Calculated properties

| formula | system | functional | remark | ¹⁴N NQCC [MHz] |
|---|---|---|---|---|
| AlN | N_i–B_Al complex, charge +1, spin 1, about Cs symmetry, nucleus: N with 1 N at 1.27 Å, 1 B at 1.62 Å and 1 Al at 2.02 Å, part of the defect and with the most spin | r2SCAN on HSE06 geometries | the ground state is unsure; the sign means little, as η is near 1 | 1.00 |